Zr$_8$Mo$_{15}$O$_{64}$Se [Cm, #8] by rev-vdW-DF2 → density ρ 3.89 g/cm³, formation energy with respect to competing phases 18 meV atom⁻¹
HgCd4Te5 [R3m] by r²SCAN+rVV10 → density ρ 6.16 g/cm³, formation energy with respect to competing phases 1 meV atom⁻¹, atomisation energy per atom 2.29 eV atom⁻¹
HfLuN$_2$ [R-3m, #166] by DFT-r2SCAN → density ρ 12.90 g/cm³, formation energy with respect to competing phases -9 meV atom⁻¹, atomisation energy per atom 7.09 eV atom⁻¹, electronic density of states at the Fermi level N(E$_F$) 0.21 per eV per atom
Hf$_3$SbN [Cmcm, #63] by DFT-r2SCAN → density ρ 12.76 g/cm³, formation energy with respect to competing phases 28 meV atom⁻¹, atomisation energy per atom 6.35 eV atom⁻¹, electronic density of states at the Fermi level N(E$_F$) 0.28 per eV per atom
Hf2InB [P63/mmc], no spin by DFT-r2SCAN → density ρ 10.56 g/cm³, atomisation energy per atom 5.84 eV atom⁻¹, electronic density of states at the Fermi level N(E$_F$) 0.483 per eV per atom
ZrY$_2$O$_5$ [Pnma, #62] by DFT-r2SCAN → density ρ 5.08 g/cm³, formation energy with respect to competing phases 77 meV atom⁻¹, atomisation energy per atom 7.29 eV atom⁻¹
Hg$_3$AsO$_7$B [Pna2$_1$, #33] by DFT-r2SCAN → density ρ 7.84 g/cm³, formation energy with respect to competing phases 40 meV atom⁻¹, atomisation energy per atom 3.65 eV atom⁻¹
ordered In$_{0.5}$Ga$_{0.5}$N [I-42d, #122] by DFT-r2SCAN → density ρ 6.62 g/cm³, formation energy with respect to competing phases 33 meV atom⁻¹, atomisation energy per atom 4.05 eV atom⁻¹